{"formula": "4-fold vacancy next to a single Y atom in polar HfO2 (Δμ(O) = −4.5 eV)", "xc": "r2SCAN (Freysoldt)", "remark": "Fermi level 2 eV below the conduction edge", "formation energy [eV]": 2.11}